First-principles data

| compound | space group | theory | remark | relative energy E_rel (reference: R3c structure) [meV atom⁻¹] |
|---|---|---|---|---|
| AgNO3 | R-3c | LDA | doubtful: it includes the strain energy of another functional's geometry | 0.020 |